Calculations on a VPtSi(110) slab in F-43m, No. 216 (4.1 Å film) with DFT-PBE yield a work function of 4.5 eV.
Calculations on a 2D sheet of Zn2PI in R3m, No. 160 (3 layers) with r²SCAN+D3(BJ) (remark: doubtful) yield an ionization potential of 4.0 eV.
With DFT-HSE06, we obtain for neutral Te on the Cr site (Te_{Cr}) in a sheet of GeCrTe3 (30-atom cell) an ionization potential of 4.3 eV.
With DFT-PBEsol, we obtain for a fcc Cu(110) slab (8.9 Å film) a surface energy of 1.9 J/m2. Experimentally, Cu (Fm-3m) has a mean surface energy of 1.75 J/m² (in ultra high vacuum or helium).
With SevenNet-l3i5+D3(BJ) (machine-learned potential), we obtain for CdAs in Pbca, No. 61 a volume of 24 Å³/atom.
Calculations on a neutral Se vacancy defect (Vac_{Se}) in Cd3SeTe2 in P3m1, No. 156 (24-atom cell, from the pure elements) with DFT-PBE yield a formation energy of 2.5 eV.
Calculations on the (100) surface of InGaS3 in C2/m (8.0 Å film) with DFT (LDA) (remark: doubtful: it includes the strain energy of another functional's geometry) yield a surface energy of 0.5 J/m2.
With PW91, we obtain for SnPbSi2 in P3m1, No. 156 (remark: doubtful: it includes the strain energy of another functional's geometry) a formation energy of 0.3 eV/atom.
Calculations on a neutral Zr vacancy in Hf3Zr2N5 in R-3m (30-atom cell) with DFT-PBE yield a mean outward shift of the defect site's first shell of neighbours of 0.059 Å and a largest shift of a host atom of 0.079 Å.
Calculations on YScInN3 in I4mm, No. 107 with DFT-PBE yield an elastic constant C13 of 117.1 GPa, an elastic constant C33 of 245.9 GPa and an elastic constant C44 of 112.9 GPa.
Calculations on a neutral In vacancy defect (Vac_{In}) (site 1 of 3) in In3Ga2AlN6 in P3m1, No. 156 (36-atom cell) with LAK yield a net spin moment of the cell of 3 μB and a largest spin moment on one atom of 0.553 μB.
Calculations on a TiCo6Ge6(10-11) slab in P6/mmm, No. 191 (11.4 Å film) with DFT-PBE yield a work function of 4.8 eV.
Calculations on a sheet of CdSnGe2Te2 in R3m (1 layer) with PBE+D3(BJ) yield a mean distance to the nearest neighbour of 2.701 Å, a height between the outermost atoms of 9.317 Å and a lattice constant a of 4.153 Å.
Calculations on SiGe2P4 in P21/m with DFT-PBE yield a mean distance from Si to its 4 nearest neighbours of 2.284 Å and a mean distance from Ge to its 4 nearest neighbours of 2.377 Å.
Calculations on a 2D sheet of o-SiP (1 layer) with r²SCAN+D3(BJ) yield a cleavage energy of 0.3 J/m2.
Calculations on ScGaAl2O6 in R3, No. 146 with SevenNet-0 (machine-learned potential) yield a bulk modulus of 167 GPa.